Ta2N in P-3m1, randomly placed Al atoms on Ta sites, 6.1 per 100 lattice sites, or 9% of the Ta sites; r2SCAN on PBEsol geometries; g(EF), electronic density of states per atom at the Fermi level 0.36 states/(eV atom)
N in place of one W atom 1.2 Å below the Si-terminated tetragonal WSi2(112) surface, N relaxes off the site; rev-vdW-DF2; N height above the topmost atoms of the clean surface -0.29 Å; N displacement from the ideal lattice site 1.60 Å; shortest N–Si distance 1.75 Å; atoms-in-molecules (AIM) charge of nitrogen -2.18 e; Δr_max (host atoms) 0.99 Å
an O vacancy in amorphous In-Ga-Zn oxide (In:Ga:Zn = 5:1:3), Fermi level at the conduction band minimum, against ½O2; HSE06 (relaxed in HSE06) (remark: a learned potential made the glass; not checked against measurements); σ(E_f,min + Em,LR) over samples, q = +2 0.28 eV
perovskite SrTiO3 with 1 Ti vacancy and 2 O vacancies in 8 formula units, lowest arrangement found, stress-free, space group P1, pseudocubic axes a ≤ b ≤ c; PBEsol (remark: the same calculation in r2SCAN+rVV10 missed its lab check; the cell is polar, so this may be a frozen ferroelectric's response; omits the quantum motion that keeps real SrTiO3 non-polar); wavenumber of the soft transverse optical phonon polarised along a 73 cm⁻¹; ω_soft (E ∥ b) 51 cm⁻¹; soft TO mode frequency for E ∥ c 41 cm⁻¹; a-axis soft-mode contribution normalized to the a-axis ionic dielectric constant 0.12; soft-mode fraction of the ionic dielectric tensor component ε_ion,bb 0.23; Δε_soft/ε_ion along c 0.21